First-principles data

Within PBEsol, Ge on Al's site in AlSb (space group F-43m) (charge +1) (remark: its small supercell probably lowers the symmetry) is found to have a smallest eigenvalue of the on-site force-constant matrix of Ge of 8.7 eV/Å², a middle eigenvalue of the on-site force-constant matrix of Ge of 8.8 eV/Å² and a largest eigenvalue of the on-site force-constant matrix of Ge of 8.8 eV/Å².
Ge on Ga's site in wurtzite GaN (space group P63mc) (charge +1) was studied in PBEsol, where its smallest eigenvalue of the on-site force-constant matrix of Ge equals 25.3 eV/Å², its middle eigenvalue of the on-site force-constant matrix of Ge equals 26.5 eV/Å² and its largest eigenvalue of the on-site force-constant matrix of Ge equals 26.5 eV/Å².
The point defect Ge(C) in 3C-silicon carbide (charge state +2, 2 unpaired electrons) was studied in r²SCAN (remark: rough, as its electronic state depends on the k-points), where its smallest eigenvalue of the on-site force-constant matrix of Ge equals 17.1 eV/Å², its middle eigenvalue of the on-site force-constant matrix of Ge equals 17.1 eV/Å² and its largest eigenvalue of the on-site force-constant matrix of Ge equals 25.6 eV/Å².
The point defect Ge(Si) in silicon-I (zero net charge) was studied in PBEsol, where its Ge self-force constant (same in all directions) equals 12.4 eV/Å².
The point defect Ge(Al) in alpha-alumina (charge state -1) was studied in r²SCAN, where its smallest eigenvalue of the on-site force-constant matrix of Ge equals 10.0 eV/Å², its middle eigenvalue of the on-site force-constant matrix of Ge equals 14.8 eV/Å² and its largest eigenvalue of the on-site force-constant matrix of Ge equals 14.8 eV/Å².